First-principles data

According to DFT-HSE06, Ge on Te's site in BiSbTe3 (P2/m) (an ordered alloy, on the 2n site with 1 Sb + 2 Bi neighbours at a mean 3.04 Å) has a nearest-neighbour Ge–Te distance, charge state 0 of 2.75 Å, an off-center displacement of Ge (charge state 0) of 0.31 Å, a nearest-neighbour Ge–Sb distance, charge state -2 of 2.78 Å and an off-center displacement of Ge (charge state -2) of 0.26 Å.